Q: What does PET-MAD-S 1.6 (machine-learned potential) give for BaSn2S3 [No. 164]?
A: The elastic stiffness constant C44 is 38.42 GPa, the polycrystalline Poisson's ratio ν (Hill average) is 0.271, the polycrystalline longitudinal sound velocity is 4.174 km s⁻¹, the aggregate shear-wave velocity VS is 2.339 km s⁻¹ and the Debye temperature ΘD from the average sound velocity is 256.9 K.

Task: estimate the SevenNet-l3i5 (machine-learned potential) result for Pd5In7 [No. 107].
Answer: elastic stiffness constant C44 18.23 GPa, polycrystalline Poisson's ratio ν (Hill average) 0.401, polycrystalline longitudinal sound velocity 3.587 km s⁻¹, aggregate shear-wave velocity VS 1.459 km s⁻¹ and Debye temperature ΘD from the average sound velocity 177.3 K

Task: estimate the PET-OMat-S (machine-learned potential) result for AgCuHgSnS4 [No. 82].
Answer: elastic stiffness constant C44 25.85 GPa, polycrystalline Poisson's ratio ν (Hill average) 0.352, polycrystalline longitudinal sound velocity 3.838 km s⁻¹, aggregate shear-wave velocity VS 1.834 km s⁻¹ and Debye temperature ΘD from the average sound velocity 214.3 K

Task: estimate the SevenNet-0 (machine-learned potential) result for WCu5 [No. 155].
Answer: elastic stiffness constant C44 29.55 GPa, polycrystalline Poisson's ratio ν (Hill average) 0.433, polycrystalline longitudinal sound velocity 4.199 km s⁻¹, aggregate shear-wave velocity VS 1.443 km s⁻¹ and Debye temperature ΘD from the average sound velocity 209.0 K

Task: estimate the DFT-PBEsol result for FrRuF6 [No. 166].
Answer: elastic stiffness constant C44 2.66 GPa, max. atomic spin moment ms 1.723 μB, polycrystalline Poisson's ratio ν (Hill average) 0.320, polycrystalline longitudinal sound velocity 2.024 km s⁻¹, aggregate shear-wave velocity VS 1.042 km s⁻¹ and Debye temperature ΘD from the average sound velocity 129.2 K

Q: What does MACE-MPA-0 (machine-learned potential) give for Pd5Sn [No. 155]?
A: The elastic stiffness constant C44 is 30.35 GPa, the polycrystalline Poisson's ratio ν (Hill average) is 0.385, the polycrystalline longitudinal sound velocity is 4.210 km s⁻¹, the aggregate shear-wave velocity VS is 1.824 km s⁻¹ and the Debye temperature ΘD from the average sound velocity is 242.4 K.

Q: What does PET-OMAD-S (machine-learned potential) give for GaSiP [No. 160]?
A: The elastic stiffness constant C44 is 40.81 GPa, the polycrystalline Poisson's ratio ν (Hill average) is 0.255, the estimated Vickers hardness (empirical correlation) is 7.045 GPa, the polycrystalline longitudinal sound velocity is 6.321 km s⁻¹, the aggregate shear-wave velocity VS is 3.624 km s⁻¹ and the Debye temperature ΘD from the average sound velocity is 441.1 K.

Task: estimate the PET-OMAD-S (machine-learned potential) result for ScAu2Sb [No. 123].
Answer: elastic stiffness constant C44 31.63 GPa, polycrystalline Poisson's ratio ν (Hill average) 0.388, polycrystalline longitudinal sound velocity 3.480 km s⁻¹, aggregate shear-wave velocity VS 1.488 km s⁻¹ and Debye temperature ΘD from the average sound velocity 187.2 K